Computed values

Q: What does hybrid DFT (HSE06) give for the Al_Ni defect in Co1 Hf1 Ni1 Si3 [R3m] (substitution level 1/4)?
A: The density of states within about 0.4 eV of the Fermi level is 0.298 states/eV per atom.

Q: What does r²SCAN+SOC give for Ga substituting for Ni in PdNiGe [P4/nmm] (25% Ga)?
A: The density of states within about 0.4 eV of the Fermi level is 0.520 states/eV per atom.

Task: estimate the hybrid DFT (HSE06) result for the Pb_Co defect in delafossite PtCoO2 (substitution level 1/7).
Answer: density of states within about 0.4 eV of the Fermi level 0.185 states/eV per atom

Task: estimate the DFT (r2SCAN) result for BaAuP [P63/mmc].
Answer: density of states within about 0.4 eV of the Fermi level 0.125 states/eV per atom

Q: What does GAM give for hafnium ditelluride [C2/m]?
A: The density of states within about 0.4 eV of the Fermi level is 0.264 states/eV per atom.

Q: What does hybrid DFT (HSE06) give for the neutral B_i defect in Au1 Pd2 [I4/mmm] (27-site supercell)?
A: The density of states within about 0.4 eV of the Fermi level is 0.559 states/eV per atom.

Task: estimate the DFT-PBEsol result for Cu1 Ir2 Ta1 [I4/mmm].
Answer: density of states within about 0.4 eV of the Fermi level 0.576 states/eV per atom

Q: What does BEEF-vdW give for B3 Ca1 N5 P1 Sr4 [Pm] (middle pair)?
A: The density of states within about 0.4 eV of the Fermi level is 0.046 states/eV per atom.

Task: estimate the hybrid DFT (HSE06) result for the neutral Va_Ga defect in Au1 Ga1 Zr4 [P4/mcc] (24-site supercell).
Answer: density of states within about 0.4 eV of the Fermi level 0.913 states/eV per atom

Task: estimate the HSE06+D3(BJ) result for the S_Se defect (site 2 of 4) in Mo3 Se8 V1 [Pmm2] (6.25% S-doped) (remark: doubtful: the cells may differ in a second way, such as a distortion that only some of them made, so their differences needn't come from the stated change).
Answer: density of states within about 0.4 eV of the Fermi level 0.165 states/eV per atom

Q: What does TM give for PdP3 [Im-3]?
A: The density of states within about 0.4 eV of the Fermi level is 0.395 states/eV per atom.

In the lab, MnGaGe (P4/nmm) shows an ordered moment of 1.66 μB (Cu2Sb type, for Mn, M(I) site).
Q: What does DFT (LDA) give for MnGaGe [P4/nmm]?
A: The density of states within about 0.4 eV of the Fermi level is 0.705 states/eV per atom, the spin polarisation near the Fermi level is -21.55 % and the largest spin moment on one atom is 2.124 μB.

Q: What does DFT (LDA) give for Mg1 Rh2 Sn2 Y1 [C2/m]?
A: The density of states within about 0.4 eV of the Fermi level is 0.507 states/eV per atom.

Task: estimate the DFT (r2SCAN) result for trivanadium tetrasulfide [P6_3/m].
Answer: density of states within about 0.4 eV of the Fermi level 0.506 states/eV per atom

Task: estimate the DFT (r2SCAN) result for the Nb_Ta defect in Co1 Ir1 Ta1 [P6_3/mmc] (8.33% Nb-doped).
Answer: density of states within about 0.4 eV of the Fermi level 0.642 states/eV per atom

Task: estimate the hybrid DFT (HSE06) result for the neutral Va_Al defect (next to 5 Al, 5 Co and 4 Ru) in Al3 Co3 Cu1 Ru1 [P4mm] (32-site supercell).
Answer: density of states within about 0.4 eV of the Fermi level 0.271 states/eV per atom, spin polarisation near the Fermi level 4.46 %, net spin moment of the cell 20.94 μB and largest spin moment on one atom 2.279 μB

Task: estimate the BEEF-vdW result for the neutral Va_Co defect (site 1 of 2) in Co6 Ir1 Pt1 [P-6m2] (24-site supercell).
Answer: density of states within about 0.4 eV of the Fermi level 1.082 states/eV per atom, spin polarisation near the Fermi level -42.31 %, net spin moment of the cell 32.76 μB and largest spin moment on one atom 1.836 μB

Task: estimate the DFT (r2SCAN) result for Ag1 Au3 [I4/mmm].
Answer: density of states within about 0.4 eV of the Fermi level 0.256 states/eV per atom

Task: estimate the LDA+SOC result for Sc4InGeC2 [P-6m2].
Answer: density of states within about 0.4 eV of the Fermi level 0.461 states/eV per atom

Q: What does DFT (LDA) give for Ge2SiC [Pm]?
A: The density of states within about 0.4 eV of the Fermi level is 0.082 states/eV per atom.

Task: estimate the DFT-PBEsol result for the neutral Ru_Pt defect (4-fold site) in Pt3 Ru1 Si4 Zr2 [P-4m2] (30-site supercell).
Answer: density of states within about 0.4 eV of the Fermi level 0.486 states/eV per atom

Q: What does HSEsol give for the P_N defect in Hf1 Mo1 N1 [P3m1] (substitution level 1/9)?
A: The density of states within about 0.4 eV of the Fermi level is 0.295 states/eV per atom.

Q: What does DFT (LDA) give for Al2 Co3 Mo1 [P4/mmm]?
A: The density of states within about 0.4 eV of the Fermi level is 0.564 states/eV per atom.

Q: What does hybrid DFT (HSE06) give for As3 Ba2 La4 N2 [I4/mmm]?
A: The density of states within about 0.4 eV of the Fermi level is 0.217 states/eV per atom.

Task: estimate the DFT-PBEsol result for Au3 Ni8 [C2/m].
Answer: density of states within about 0.4 eV of the Fermi level 1.462 states/eV per atom, spin polarisation near the Fermi level -55.06 % and largest spin moment on one atom 0.631 μB

Task: estimate the DFT (LDA) result for the Al_In defect (site 2 of 2) in In3 Mg12 Rh1 [P4/mmm] (16.7% Al-doped).
Answer: density of states within about 0.4 eV of the Fermi level 0.443 states/eV per atom

Q: What does HISS give for the Al_Ge defect in Ge2 La1 Pd4 [P4_2/mnm] (substitution level 1/8)?
A: The density of states within about 0.4 eV of the Fermi level is 0.403 states/eV per atom.

Q: What does MS-B86bl give for the Bi_Te defect (3-fold site) in Cr4 Te8 V1 [P-3m1] (substitution level 1/16)?
A: The density of states within about 0.4 eV of the Fermi level is 0.481 states/eV per atom, the spin polarisation near the Fermi level is 43.89 % and the largest spin moment on one atom is 3.463 μB.

Task: estimate the optPBE-vdW result for B4 Co5 Fe1 Mn2 [Cm].
Answer: density of states within about 0.4 eV of the Fermi level 0.927 states/eV per atom, spin polarisation near the Fermi level -15.98 % and largest spin moment on one atom 1.975 μB

Task: estimate the r²SCAN+D3(BJ)+SOC result for the Au_Ir defect (site 1 of 2) in Ir2 Ru3 [P-6m2] (25% Au-doped).
Answer: density of states within about 0.4 eV of the Fermi level 0.907 states/eV per atom

Task: estimate the HISS result for Ba1 Mo1 O3 [P6_3/mmc].
Answer: density of states within about 0.4 eV of the Fermi level 0.318 states/eV per atom

Q: What does DFT-PBEsol give for the Zn_Ge defect (6-fold site) in Ge7 Ta10 [P-31m] (substitution level 1/14)?
A: The density of states within about 0.4 eV of the Fermi level is 0.464 states/eV per atom.